Within rSCAN, the (100) Al2RuNb surface in I-4m2 (3.9 Å thin film) is found to have a density of states N(E) averaged over approximately EF ± 0.2 eV of 0.902 states/eV per atom.
Within WC, a (001) film of NiSi (about 8 Å thick, with Ge for the outermost Si) is found to have a density of states N(E) averaged over approximately EF ± 0.2 eV of 0.396 states/eV per atom.
A free-standing 2D crystal of Ta2PdS2Se4 in Cm (1-layer) was studied in r2SCAN+rVV10, where its density of states N(E) averaged over approximately EF ± 0.2 eV equals 0.122 states/eV per atom.
the (100) Mo5W2 surface in C2/m (4.7 Å thin film) was studied in LDA, where its density of states N(E) averaged over approximately EF ± 0.2 eV equals 1.123 states/eV per atom.
A film with its surfaces parallel to the (001) planes of Ta3Ge2Si4 (~13 Å thick ({0001} of the parent hexagonal lattice), outermost Si replaced by Sn) was studied in LDA, where its density of states N(E) averaged over approximately EF ± 0.2 eV equals 0.618 states/eV per atom.
the (10-10) Zr3C2N surface in P-31m (9.7 Å thin film) was studied in r2SCAN, where its density of states N(E) averaged over approximately EF ± 0.2 eV equals 0.378 states/eV per atom.
the (11-20) ZnCuSSe surface in P3m1 (7.6 Å thin film) was studied in PBE+D4, where its density of states N(E) averaged over approximately EF ± 0.2 eV equals 0.486 states/eV per atom.
A (100) film of Y2Ni2Ge (about 8 Å thick (on the ordered crystal's own axes)) was studied in PBEsol, where its density of states N(E) averaged over approximately EF ± 0.2 eV equals 0.723 states/eV per atom.
Within PBE, Al3NiPtTi in Amm2 is found to have a density of states N(E) averaged over approximately EF ± 0.2 eV of 0.511 states/eV per atom.
Within RPBE, a film with its surfaces parallel to the (001) planes of indium(II) telluride (approximately 9 Å thick, with Ga on the outermost In sites) is found to have a density of states N(E) averaged over approximately EF ± 0.2 eV of 0.523 states/eV per atom.
the (110) AlRu2Ti surface in P4/mmm (8.5 Å thin film) was studied in PBEsol, where its density of states N(E) averaged over approximately EF ± 0.2 eV equals 0.693 states/eV per atom.
Within PBEsol, the (110) Heusler GaPd2Li surface (8.4 Å thin film) is found to have a density of states N(E) averaged over approximately EF ± 0.2 eV of 0.437 states/eV per atom.
Within PBE+D3(BJ), a free-standing 2D crystal of ZnSiCS in R3m (1-layer) is found to have a density of states N(E) averaged over approximately EF ± 0.2 eV of 0.262 states/eV per atom.
the (11-20) MoZrN2 surface in P-6m2 (8.9 Å thin film) was studied in PBEsol, where its density of states N(E) averaged over approximately EF ± 0.2 eV equals 0.660 states/eV per atom.
Ni2BaAs2 in C2/m was studied in PBE, where its density of states N(E) averaged over approximately EF ± 0.2 eV equals 0.723 states/eV per atom.
Within PBE, the (110) cupric telluride surface in Fm-3m (5.7 Å thin film) is found to have a density of states N(E) averaged over approximately EF ± 0.2 eV of 0.746 states/eV per atom.
Within PBE, the (100) ordered In0.6Ga0.4 surface in I4/mmm (6.9 Å thin film) (remark: doubtful) is found to have a density of states N(E) averaged over approximately EF ± 0.2 eV of 0.360 states/eV per atom.
the (101) dicobalt boride surface in I4/mcm (4.8 Å thin film) was studied in PBEsol, where its density of states N(E) averaged over approximately EF ± 0.2 eV equals 1.284 states/eV per atom, its DOS spin polarization near EF equals -64.94 % and its largest local magnetic moment (spin contribution) equals 1.204 μ_B.
the (010) SnIn surface in C2/m (9.9 Å thin film) was studied in PBEsol (remark: doubtful: the k-mesh, or the interpolation on it, may be too coarse), where its density of states N(E) averaged over approximately EF ± 0.2 eV equals 0.449 states/eV per atom.
The (100) surface of CoPdNiSi6 in Imm2 (3.8 Å film) was studied in PBEsol (remark: doubtful), where its density of states N(E) averaged over approximately EF ± 0.2 eV equals 0.335 states/eV per atom.
Within PBEsol, a film with its surfaces parallel to the (100) planes of ordered Mg0.8Zn0.2O (thickness ≈ 9 Å, indexed as {211} in the underlying cubic cell, Cu substituted for the outermost Mg) is found to have a density of states N(E) averaged over approximately EF ± 0.2 eV of 0.654 states/eV per atom, a DOS spin polarization near EF of -19.13 % and a largest local magnetic moment (spin contribution) of 0.201 μ_B.
rutile-type ruthenia was studied in PBEsol, where its density of states N(E) averaged over approximately EF ± 0.2 eV equals 0.580 states/eV per atom.
Within PBEsol, the (110) L10 FeNi surface in P4/mmm (8.7 Å thin film) is found to have a density of states N(E) averaged over approximately EF ± 0.2 eV of 0.875 states/eV per atom, a DOS spin polarization near EF of -58.57 % and a largest local magnetic moment (spin contribution) of 2.902 μ_B.
Within vdW-DF2, the (001) CuAgMg2As2 surface in P-4m2 (6.6 Å thin film) (remark: doubtful) is found to have a density of states N(E) averaged over approximately EF ± 0.2 eV of 0.075 states/eV per atom.